First-principles data

At the WC level, C12H30I4N2 (C2/m) (at 1.5 GPa) (remark: doubtful) shows an orientationally averaged effective hole mass (harmonic average) of 5.309 m_0.
At the PBEsol+D3(BJ) level, BaSrCa2S8 (P422) shows an orientationally averaged effective hole mass (harmonic average) of 0.480 m_0.
According to BEEF-vdW, Ca2 O6 Sc1 Ta1 (Fm-3m, #225) (at the lattice parameters of ScPb2TaO6) (remark: doubtful) has an orientationally averaged effective hole mass (harmonic average) of 1.409 m_0.
At the SCAN+rVV10 level, MgTa2O6 (P42/mnm) shows an orientationally averaged effective hole mass (harmonic average) of 1.972 m_0.
According to SG4, Ca3 F2 Sn1 (Cmcm, #63) (pressurized to 1.5 GPa) (remark: doubtful) has an orientationally averaged effective hole mass (harmonic average) of 1.801 m_0.
According to r²SCAN, MgTlAlTe4 (I-4) has an orientationally averaged effective hole mass (harmonic average) of 0.289 m_0, a G_VRH of 14.37 GPa, a Hill-averaged Young's modulus of 36.40 GPa, an elastic tensor component C11 of 37.57 GPa and an elastic tensor component C12 of 21.29 GPa.
At the r²SCAN level, Li2SrPH (Cmcm) shows an orientationally averaged effective hole mass (harmonic average) of 0.475 m_0.
At the LDA level, Cs1 K1 Na1 P1 (P-3m1, #164) (remark: doubtful) shows an orientationally averaged effective hole mass (harmonic average) of 2.710 m_0.
At the r²SCAN+D4 level, C11H13ClN2O (P-1, #2) (under uniaxial strain of +1.5% in the [100] direction) (remark: doubtful) shows an orientationally averaged effective hole mass (harmonic average) of 5.351 m_0.
According to r²SCAN, Ga1 Li1 Na1 S4 Sb1 (P2/m, #10) has an orientationally averaged effective hole mass (harmonic average) of 0.535 m_0.
At the r²SCAN level, In1 P1 S3 (Immm, #71) (remark: doubtful) shows an orientationally averaged effective hole mass (harmonic average) of 0.882 m_0.
At the r²SCAN level, InGa6N7 (R3m) (-1.5% uniaxial strain along [1-100], other dimensions held) shows an orientationally averaged effective hole mass (harmonic average) of 0.610 m_0, an E_strain of 3.063 meV/atom and a stress along the uniaxial loading direction (positive for tension) of -5.216 GPa.
According to MS-PBEl, dilithium disulfide (P6_3/mmc, #194) has an orientationally averaged effective hole mass (harmonic average) of 1.010 m_0.
According to r²SCAN, Ca2 Se4 Si1 (Cmmm, #65) has an orientationally averaged effective hole mass (harmonic average) of 0.370 m_0 and a median optical excitation energy of 5.664 eV.
According to r²SCAN, Rb3Na3Cd6AsP5 (P31m) has an orientationally averaged effective hole mass (harmonic average) of 0.135 m_0.
At the LAK level, Cd1 Cu2 Se2 Si1 Te2 (C2, #5) shows an orientationally averaged effective hole mass (harmonic average) of 0.268 m_0.
According to LDA (VWN), calcium astatide (P-3m1, #164) has an orientationally averaged effective hole mass (harmonic average) of 0.586 m_0.
At the r²SCAN level, MgMnMo2O8 (P2) (-0.5% biaxial strain in the (010) plane) shows an orientationally averaged effective hole mass (harmonic average) of 1.308 m_0, a maximum site-projected spin moment of 4.346 μB, an E_strain of 0.516 meV/atom and a mean in-plane stress σ∥ (positive = tensile) of -1.319 GPa.
According to LDA, I6 Sn1 Sr2 (R-3m, #166) has an orientationally averaged effective hole mass (harmonic average) of 1.964 m_0.
At the r²SCAN level, Ac2O3 (P-3m1) (-3% biaxial strain in the (0001) plane, other dimensions held) shows an orientationally averaged effective hole mass (harmonic average) of 1.107 m_0, an E_strain of 34.87 meV/atom and a mean in-plane stress σ∥ (positive = tensile) of -10.61 GPa.
At the r²SCAN+D4 level, C2H6Zn (P2_1/c, #14) (pressurized to 4 GPa) (remark: doubtful) shows an orientationally averaged effective hole mass (harmonic average) of 1.561 m_0.
According to TASK, ordered GeS0.25Se0.5Te0.25 (Pm, #6) has an orientationally averaged effective hole mass (harmonic average) of 0.320 m_0.
At the rev-vdW-DF2 level, Hf1 O5 Se1 Zr1 (Pm, #6) (under uniaxial strain of -0.5% in the [010] direction) (remark: doubtful) shows an orientationally averaged effective hole mass (harmonic average) of 0.584 m_0.
According to LDA+U, O6 Pb2 Sn1 Ti1 (Pmm2, #25) (remark: doubtful) has an orientationally averaged effective hole mass (harmonic average) of 0.555 m_0.
At the PBEsol level, lead hafnium oxide (Ima2, #46) (sheared by +4.5% between the [001] and [010] axes) shows an orientationally averaged effective hole mass (harmonic average) of 1.345 m_0, an E_strain of 4.423 meV/atom and a shearing stress of 2.090 GPa.
At the rev-vdW-DF2 level, Cd2Al2Se3Te2 (P-3m1) (remark: doubtful) shows an orientationally averaged effective hole mass (harmonic average) of 0.656 m_0.
At the rVV10 level, Al4 Br6 C1 O1 (R3m, #160) shows an orientationally averaged effective hole mass (harmonic average) of 1.236 m_0.
At the r²SCAN level, Ba4Hf3Se10 (I4/mmm) shows an orientationally averaged effective hole mass (harmonic average) of 0.671 m_0.
At the BLYP level, ordered Sc0.6In0.4N (Immm, #71) shows an orientationally averaged effective hole mass (harmonic average) of 0.560 m_0.
According to rev-vdW-DF2, AlAsSiS (P3m1) (+1% biaxial strain in the (0001) plane) has an orientationally averaged effective hole mass (harmonic average) of 0.404 m_0, a median optical excitation energy of 4.412 eV, an E_strain of 1.896 meV/atom and a mean in-plane stress σ∥ (positive = tensile) of 1.349 GPa.
According to LDA, pyrite-type SiN2 (remark: doubtful) has an orientationally averaged effective hole mass (harmonic average) of 0.713 m_0.
According to r²SCAN, Mg1 Pb5 Se1 Te5 (P3m1, #156) has an orientationally averaged effective hole mass (harmonic average) of 0.148 m_0.